{"compound": "Li2GeS3", "space_group": "Cmc21", "method": "AMSET without the carriers' screening of phonons (r2SCAN's bands fitted to HSE06's, with spin-orbit coupling)", "share of polar phonons in the pure crystal's scattering of electrons at 600 K [%]": 92, "ratio of the best axis's peak power factor with electrons at 600 K by AMSET to the worst axis's at that doping": 2.8, "peak power factor with electrons at 600 K by AMSET along the best axis [μW/(cm K²)]": 8.0, "conductivity with 10¹⁹ electrons per cm³ at 600 K by AMSET [S/cm]": 9, "mobility with 10¹⁹ electrons per cm³ at 600 K by AMSET [cm²/(V s)]": 6}
{"compound": "arsenopyrite-type FeSbS", "method": "AMSET without the carriers' screening of phonons (r2SCAN's bands fitted to HSE06's, with spin-orbit coupling)", "share of polar phonons in the pure crystal's scattering of electrons at 600 K [%]": 79, "ratio of the best axis's peak power factor with electrons at 600 K by AMSET to the worst axis's at that doping": 2.7, "peak power factor with electrons at 600 K by AMSET along the best axis [μW/(cm K²)]": 72.1, "conductivity with 10¹⁹ electrons per cm³ at 600 K by AMSET [S/cm]": 10, "mobility with 10¹⁹ electrons per cm³ at 600 K by AMSET [cm²/(V s)]": 6}
{"compound": "Mg2HgTe3 (magnesium mercury telluride)", "space_group": "Cc", "method": "AMSET without the carriers' screening of phonons (r2SCAN's bands fitted to HSE06's, with spin-orbit coupling)", "share of polar phonons in the pure crystal's scattering of electrons at 600 K [%]": 97, "ratio of the best axis's peak power factor with electrons at 600 K by AMSET to the worst axis's at that doping": 1.2, "peak power factor with electrons at 600 K by AMSET along the best axis [μW/(cm K²)]": 3.3, "conductivity with 10¹⁹ electrons per cm³ at 600 K by AMSET [S/cm]": 96, "mobility with 10¹⁹ electrons per cm³ at 600 K by AMSET [cm²/(V s)]": 60}
{"compound": "chalcopyrite MgSiAs2", "method": "AMSET without the carriers' screening of phonons (r2SCAN's bands fitted to HSE06's, with spin-orbit coupling)", "share of polar phonons in the pure crystal's scattering of electrons at 600 K [%]": 94, "ratio of the best axis's peak power factor with electrons at 600 K by AMSET to the worst axis's at that doping": 1.4, "peak power factor with electrons at 600 K by AMSET along the best axis [μW/(cm K²)]": 19.6, "conductivity with 10¹⁹ electrons per cm³ at 600 K by AMSET [S/cm]": 128, "mobility with 10¹⁹ electrons per cm³ at 600 K by AMSET [cm²/(V s)]": 80}